Calculated properties

compound & symmetry & system & theory & workfunction [eV] \\
\hline
Ag5Cu4(10-10) slab & P31m & 12.4 Å slab & DFT (PBEsol) & 4.2 \\
Cu2Sc2Zn3(100) slab & C2/m & 8.3 Å slab & HSE12s & 3.3 \\